First-principles data

[rev-vdW-DF2//r2SCAN+rVV10] otherwise Cl-covered Si(001)-2×1, reaction I* + H* → HI(g) (recombinative desorption) at the two atoms of one dimer (Ge-I and Ge-H), 2.36 nm² cell (remark: r2SCAN+rVV10 missed its lab check on barriers): E_a = 1.44 eV, reverse barrier from the adsorbed products = 0.13 eV, overall energy barrier including desorption (largest rise from any state to a subsequent one) = 2.10 eV
[RPBE on r2SCAN geometries] ruthenium aluminide (Pm-3m), In impurity, element-rich limits at μ_i = μ_i(pure element) or where a vacancy formation energy reaches zero, other compounds neglected (remark: the same calculation in r2SCAN missed its lab check; this route is in doubt): Ru-rich equilibrium activation enthalpy of diffusion via V_Ru, with its most stable site as the zero of energy = 4.04 eV, Q (V_Al mechanism, equilibrium, Ru-rich, from the most stable site) = 5.00 eV, Q (V_Ru mechanism, equilibrium, Al-rich, from the most stable site) = 2.38 eV, Al-rich equilibrium activation enthalpy of diffusion via V_Al, with its most stable site as the zero of energy = 8.41 eV
[r2SCAN molecular dynamics] AlN(10-10), with one NH2 on each top Al and one H on each top N, recoil ejection of H from the surface, kick along the outward normal to the H atom, which has 1 H-N bond to the surface and is outermost, 0.93 nm² cell at 0 K, one trajectory after a recoil of 5.518 eV: net upward shift of the hydrogen atom 1.77 fs into the trajectory = 0.53 Å, net upward shift of the hydrogen atom 4.25 fs into the trajectory = 1.03 Å, net upward shift of the hydrogen atom 9.01 fs into the trajectory = 1.56 Å, net upward shift of the hydrogen atom 15.47 fs into the trajectory = 2.05 Å, net upward shift of the hydrogen atom 22.55 fs into the trajectory = 2.52 Å
[r2SCAN+rVV10] amorphous Si3N4 with 4.3 × 10¹⁴ F/cm² and 4.3 × 10¹⁴ NH/cm², etch step (*N)2SiF2 + H(g) → (*N)SiHF2 + *N• (H• breaking the Si-N back bond, from the Si side; once the site has reacted with 1 HF), site with one Si initially coordinated to two F (1.58, 1.58 Å) and two N (1.72, 1.74 Å), cleavage of its 1.74 Å bond, 1.16 nm² surface cell (remark: one patch of a glass that a learned potential made; one site of one small amorphous model; the surface is metastable, as it has a lower form): calculated gap between the highest occupied and lowest unoccupied levels of the thin slab before reaction, including surface states = 4.18 eV
[LAK on r2SCAN geometries] a-In–Ga–Zn–O with cation ratio In:Ga:Zn = 1:1:4, Ga atom (bonded to 4 O; 3.86 Å from the defect) (the lower in coupling of 2 such) at an O vacancy with one H 3.0 Å away (charge -1; as H on metal; the missing O was bonded to 1 In and 2 Zn; the metals nearest to the vacant site are In at 1.5 Å, Zn at 1.7 Å, Zn at 2.6 Å, Ga at 3.1 Å and Zn at 3.1 Å) (remark: such values missed their lab check; a learned potential made the glass; metals trap two of the electrons, and in HSE06 such forms are almost never as stable as charge +1): C_Q(⁷¹Ga) = -23.5 MHz
[r2SCAN+rVV10] H-saturated Si(100)-2×1 (two H per dimer, one on each Si), reaction Si-H* + SiH2Me2 → Si-SiHMe2* + H2 (ligand exchange on a hydrogen-ended surface), 1.18 nm² supercell: ZPE correction to the activation energy relative to the adsorbed state = -0.06 eV, ZPE contribution to the barrier height measured from the separated reactants = -0.03 eV, ZPE correction to E_ads (before reaction) = 0.02 eV, ZPE correction to the reaction energy from separated reactants to separated products = -0.13 eV
[PBEsol on r2SCAN geometries] purple plague (Fm-3m), chromium incorporated on the aluminum sublattice, element-rich limits at μ_i = μ_i(pure element) or where a vacancy formation energy reaches zero, other compounds neglected (remark: not checked against measurements): defect formation energy of dissolved Cr, Au-rich chemical potentials, bulk Cr reference = 1.21 eV, defect formation energy of dissolved Cr, Al-rich chemical potentials, bulk Cr reference = 1.89 eV
[PBE0-D3(BJ)/SMD//B3LYP-D4] the aqueous oxidation of the Si-H bond of Si(OSiH3)2(SiH3)-H (a cluster model of silicon's native oxide) by H2SO5, 3 further explicit waters, etchant at 1 mol/L, its parts already together, multistep oxidation (remark: this method missed its lab check): Δ‡G at 25 °C (greatest increase from the reactants or any preceding local minimum) = 101.6 kJ/mol, log₁₀(k_TST/s⁻¹) per bond (25 °C, [preassociated etchant] = 1 M) = -5.0
[hybrid DFT (HSE06)] cubic gallium arsenide, interstitial tantalum atom, charge +2, spin 3/2, about Td symmetry, nucleus: Ga with 4 As at 2.37 to 2.54 Å and 1 Ta at 2.68 Å, 2.68 Å from the atom with the most spin, mean of 4 alike: spin density integrated over the atom's Voronoi cell = 0.054 electrons, PAW-sphere s spin population of the atom = -0.006 electrons, integrated d spin density inside the atomic PAW sphere = 0.035 electrons
[PBE0-D3(BJ) on r2SCAN+rVV10 geometries] a-SrTiO3, reaction Sr-O + HF → Sr-F + H-O of one molecule with one Sr-O bond, for cleavage of one typical Sr–O bond of length 2.59 Å, Sr center bound to 7 O, departing O bound to 1 Ti and 3 Sr, angles at O of 106°, 110° and 118° to the bond (remark: a learned potential made the glass): calculated supercell bandgap at the Γ point prior to insertion of the molecule = 5.50 eV
[PBEsol ΔSCF on r2SCAN+rVV10 geometries] OH-terminated m-HfO2(-111) (terminal OH: 2.3 nm⁻², bridging OH: 2.3 nm⁻²), N atom (in C10H24N3W; bonded to C and W, and to Hf of the surface) of the adsorbed product of the step O-H* + W(NtBu)2(NMe2)2 → O-W(NtBu)2(NMe2)* + HNMe2, surface coverage 0.76 nm⁻² (remark: not checked against measurements; the product may have lower forms): core-level N 1s binding-energy shift (relative to N bonded to C and W in gaseous W(NtBu)2(NMe2)2) = -0.22 eV
[LAK on r2SCAN geometries] amorphous InGaZnO4 of low density (5.53 g/cm³), nearest metal to an H on metal at an O vacancy holding one H (charge -1; with two electrons trapped on metals) (remark: such values missed their lab check; a learned potential made the glass; some sites may ionize in a larger cell; some sites aren't minima in HSE06; some sites include a lasting rearrangement of the glass; most sites are probably less stable than at charge +1): average absolute value of e²qQ/h (C_Q) for ⁷¹Ga at 15 such sites occupied by gallium = 20.8 MHz, min abs(C_Q) of ⁷¹Ga for 15 sites with Ga as that atom = 10.9 MHz, max abs(C_Q) of ⁷¹Ga for 15 sites with Ga as that atom = 33.6 MHz, 1σ scatter in the magnitude of C_Q(⁷¹Ga) over 15 sites occupied by Ga = 6.9 MHz
[r2SCAN+rVV10] Bi adatom on free-standing 1L 1H-MoSe2 with one top-face Se atom exchanged for O, as adsorbed, bottom-side approach: net Bader charge of Bi = 0.11 e, μ_Bi (Hirshfeld) = 2.58 μB, M_tot = 3 μB, shortest Bi-Se distance = 3.55 Å
[DFT (r2SCAN)] magnesium fluoride (P4_2/mnm), rutile type, shear system (010)[001], other stress components held at zero: strain perpendicular to the slip plane at a shear strain of 38.5% = 3.9 %, strain perpendicular to the slip plane at a shear strain of 40.2% = 4.3 %, strain perpendicular to the slip plane at a shear strain of 42% = 5.0 %
[HSE06 ΔSCF] model 3 of the polar SiO2/4H-SiC interfaces, C atom (bonded to 1 P at 1.81 Å and 3 Si at 1.89 to 2.03 Å; bonded to the added P; 1.3 Å into the 4H-SiC from the interface at the Si face (0001) of 4H-SiC) at a Si dangling bond (backed by three C) with P in place of the Si (charge +1; spin moment 1 μB; 0.8 Å into the 4H-SiC from the interface at the Si face (0001) of 4H-SiC) in a stack (remark: atoms' shifts narrowly missed their lab check; one small model of the interface; the mean of any spin-split line): C 1s core-level shift relative to the mean binding energy inside defect-free 4H-SiC = 1.52 eV
[HSE06 on r2SCAN geometries] extra Fe atom in OSG (SiCOH) in which one quarter of the bridges are CH2, total cell charge 0, mean over cells of the lowest-energy site (remark: not checked against measurements; the glass is a bond-switching model): solution energy relative to a free Fe atom = -1.01 eV